Calculated properties

| Formula | Space group | Functional | Remark | Result |
|---|---|---|---|---|
| Ag2MgSiO4 | C2/m, no. 12 | r2SCAN | without LO-TO splitting | top optical phonon 736 cm-1 |
| Sn4PbGeSi2 | Cm, no. 8 | rev-vdW-DF2 | - | volume 30.6 Å³/atom |